- monoclinic LaPtNi2 [C2/m, #12], neutral La monovacancy (V_La) (16-fold site), 36-atom cell: PBEsol (remark: doubtful: it relaxed to a cell whose proportions differ from the given one's by over 8%) N(E) within ~0.4 eV of EF 0.873 states/eV per atom, electron spin polarization in an energy window around EF -11.62 %, total spin moment per cell 3.096 Bohr magnetons, largest single-site spin moment (m_max) 0.214 Bohr magnetons
- KScSe2, (11-20) film, about 14 Å thick (on the ordered crystal's own axes), with Cs for the outermost K: HSE06 computed Eg 2.39 eV
- orthorhombic ordered InP0.4As0.6 [F222, #22], Sn-for-As substitution (Sn_As) (site 2 of 2), 1 in 9: r2SCAN+D3(BJ) computed gap between the highest occupied and lowest unoccupied levels 0.000 eV
- monoclinic ordered FeCu2Al0.5In3.5 [C2, #5]: PBEsol mean atomic volume 17.2 Å^3/atom
- tetragonal LaRhSiN [P4/nmm, #129]: r2SCAN+D3(BJ)-ATM N(E) within ~0.4 eV of EF 0.332 states/eV per atom
- GaS [C2/m], sheet, 3 layers: MS1 E_vac − E_CBM 3.41 eV
- monoclinic MgPb2SnTe4 [P2/m, #10], Al-for-Pb substitution (Al_Pb) (site 1 of 2), 1 in 8: HSE06 (remark: doubtful: a missing or small moment may come from starting with too little spin, or none) computed largest gap near EF 0.205 eV, computed gap between the highest occupied and lowest unoccupied levels 0.000 eV, total spin moment per cell 0.000 Bohr magnetons, largest single-site spin moment (m_max) 0.000 Bohr magnetons
- rhombohedral Sr2YAsO6 [R-3, #148], neutral Sr monovacancy (V_Sr), 30-atom cell, from the pure elements: r2SCAN defect formation energy 9.40 eV
- trigonal Fe3Co5 [P3m1, #156], (11-20) facet, 6.1 Å film: r2SCAN (remark: doubtful: the cells may differ in a second way, such as a distortion that only some of them made, so their differences needn't come from the stated change) N(E) within ~0.2 eV of EF 0.699 states/eV per atom, electron spin polarization in an energy window around EF -64.90 %, largest single-site spin moment (m_max) 3.238 Bohr magnetons
- In5P3As2 [C2], (100) surface, 18.8 Å film: r2SCAN surface energy 0.94 J/m²
- gupeiite (Fe3Si), Co-for-Si substitution (Co_Si), 1 in 8: HSE06 N(E) within ~0.4 eV of EF 0.353 states/eV per atom, electron spin polarization in an energy window around EF -37.51 %, total spin moment per cell 65.63 Bohr magnetons, largest single-site spin moment (m_max) 2.938 Bohr magnetons
- rhombohedral InGa4Al2As7 [R3m, #160], neutral Al antisite on the As site (Al_As) (site 1 of 7), 42-atom cell, from the pure elements: PBEsol (remark: doubtful) defect formation energy 2.26 eV
- tetragonal MgTaIr2 [P4/mmm, #123]: SCAN N(E) within ~0.4 eV of EF 0.496 states/eV per atom
- MgCd2Hg2Te5 [Cm], Sb substituting for Cd (site 2 of 2), 1 in 6: LDA (remark: doubtful) total spin moment per cell 0.204 Bohr magnetons, largest single-site spin moment (m_max) 0.045 Bohr magnetons
- triclinic ScMg2Cu2 [P-1, #2]: MACE-MPA-0 (machine-learned potential) Hill-averaged Poisson ratio 0.299, longitudinal sound speed in the polycrystalline material 4.929 km s⁻¹, polycrystalline transverse sound velocity 2.640 km s⁻¹, Debye temperature from elastic constants 330.5 K
- rhombohedral RaPtBr6 [R-3m, #166]: PBEsol mean atomic volume 30.4 Å^3/atom